Computed values

Q: What does DFT-PBEsol give for SrCuZnGe<sub>2</sub> (I-4m2, tetragonal)?
A: The average DOS within approximately ±0.2 eV of the Fermi level is 0.233 states/eV per atom.

Task: estimate the PET-OMAD-S (machine-learned potential) result for TaSbO5 (I4mm).
Answer: lowest zone-centre optic mode frequency (negative when imaginary) -138.1 1/cm

Q: What does DFT-PBE give for LaNiAl<sub>3</sub> (I4mm, tetragonal)?
A: The V/N is 19.4 A^3/atom.

Task: estimate the vdW-DF2 result for 1T-HfSe<sub>2</sub> (P-3m1, trigonal) (+1% biaxial strain parallel to (0001)).
Answer: conduction-band effective mass 0.62 mₑ

Task: estimate the HSE06@PBE result for Sn<sub>2</sub>Ge<sub>3</sub>SiN<sub>8</sub> (Cm, monoclinic) (+2.4% uniaxial strain parallel to [001]).
Answer: calculated smallest valence-to-conduction band gap at the same k-point 2.094 eV

Task: estimate the vdW-DF-cx result for Si3Sb4 (P63/m).
Answer: calculated bandgap energy 0.00 eV

Task: estimate the AM05 result for LaYAl2O6 (I-42m) (-0.5% biaxial strain in the (001) plane).
Answer: calculated smallest valence-to-conduction band gap at the same k-point 3.542 eV

Task: estimate the HSE06@PBE result for Ca<sub>3</sub>SbPO<sub>8</sub> (R3m, rhombohedral) (using the Ca<sub>3</sub>AsPO<sub>8</sub> cell parameters).
Answer: calculated bandgap energy 5.31 eV

Task: estimate the HSE03 result for wurtzite SiGe (P6<sub>3</sub>mc, hexagonal) (-1.2% uniaxial strain parallel to [0001]).
Answer: calculated bandgap energy 0.73 eV
Experimentally, Si0.5Ge0.5 (alloy, amorphous) has an optical gap of 1.43 eV (film, hydrogenated a-Si,Ge:H, about 50 at.% Ge, magnetron sputtered, Tauc plot).

Task: estimate the rev-vdW-DF2 result for In<sub>4</sub>B<sub>2</sub>N<sub>3</sub>P<sub>3</sub> (P3m1, trigonal).
Answer: crystallographic density D<sub>x</sub> 5.331 g/cm^3, average nearest-neighbor distance ⟨d<sub>NN</sub>⟩ 2.083 Å, a-axis lattice constant 3.257 Å, lattice parameter c 20.88 Å and mean first-shell distance at the In site 2.736 Å

Q: What does PBE+U give for Li<sub>2</sub>EuSi<sub>6</sub>O<sub>14</sub> (C2, monoclinic)?
A: The net magnetization is 0.30 μB/atom.

Q: What does DFT-PBEsol give for rock-salt BaTe (Fm-3m) (+1.2% uniaxial strain along [001]) (remark: without LO-TO splitting)?
A: The highest optical phonon frequency at Γ is 98 1/cm.